Simulation summary

compound  symmetry  system  functional  result  measured
LaNbSi  P4/nmm  -  r2SCAN  ρ_calc 6.15 g/cm3; formation energy ΔE_cp relative to the most competing phases 25 meV atom⁻¹; density of states at the Fermi energy 0.49 per eV per atom  -
Y2VSbO7  Imma  -  r2SCAN+U  ρ_calc 5.74 g/cm3; formation energy ΔE_cp relative to the most competing phases 28 meV atom⁻¹  -
tantalum metal (Ta)  Im-3m  no spin  r2SCAN  ρ_calc 16.66 g/cm3; cohesive energy per atom 7.95 eV per atom; density of states at the Fermi energy 1.225 per eV per atom  Ta (Im-3m): cohesive energy = 8.1 eV per atom (0 K); Ta (cubic, Im-3m): density = 16.6 g/cm³
CsAgO  I4/mmm  -  r2SCAN  ρ_calc 5.23 g/cm3; formation energy ΔE_cp relative to the most competing phases -71 meV atom⁻¹; cohesive energy per atom 3.00 eV per atom  CsAgO (KAgO type, I-4): density = 5.26 g/cm³ (X-ray density)
Cd8Si8Sb15Te  C2  -  PBEsol  ρ_calc 5.34 g/cm3; formation energy ΔE_cp relative to the most competing phases 124 meV atom⁻¹; density of states at the Fermi energy 0.25 per eV per atom  -
Sr4Ca3Co4Ge(PO4)8  P1  -  r2SCAN+U  ρ_calc 3.92 g/cm3; formation energy ΔE_cp relative to the most competing phases 37 meV atom⁻¹  -
Hf2In3C4  P63/mmc  -  r2SCAN  ρ_calc 9.28 g/cm3; formation energy ΔE_cp relative to the most competing phases 715 meV atom⁻¹; cohesive energy per atom 5.36 eV per atom; density of states at the Fermi energy 0.16 per eV per atom  -
Pd5Al6  P-3m1  -  r2SCAN  ρ_calc 6.97 g/cm3; formation energy ΔE_cp relative to the most competing phases 34 meV atom⁻¹; cohesive energy per atom 4.66 eV per atom; density of states at the Fermi energy 0.29 per eV per atom  -
In31RuTe16Se32  Cm  -  r2SCAN+rVV10  ρ_calc 5.10 g/cm3; formation energy ΔE_cp relative to the most competing phases 46 meV atom⁻¹; cohesive energy per atom 3.23 eV per atom  -
BaSrPrNbO6  P-1  -  HSEsol  ρ_calc 6.12 g/cm3; formation energy ΔE_cp relative to the most competing phases 26 meV atom⁻¹  -
Ag2SbTe3  Immm  -  r2SCAN+rVV10  ρ_calc 7.55 g/cm3; formation energy ΔE_cp relative to the most competing phases 22 meV atom⁻¹; cohesive energy per atom 2.85 eV per atom; density of states at the Fermi energy 0.51 per eV per atom  -
HfZrTc2  Fm-3m  -  r2SCAN+rVV10  ρ_calc 11.22 g/cm3; formation energy ΔE_cp relative to the most competing phases 0 meV atom⁻¹; cohesive energy per atom 6.94 eV per atom; density of states at the Fermi energy 0.80 per eV per atom  -